Calculated properties

* zincblende indium monophosphide in F-43m, Re-on-In substitution: r2SCAN+rVV10 with HSE06 band edges (remark: spin-orbit coupling matters here, and is left out; less sure for a partly filled d or f shell; a charge may not be stable) (2+/1+) CTL above the VBM 0.23 eV, (2+/1+) CTL below the CBM 1.19 eV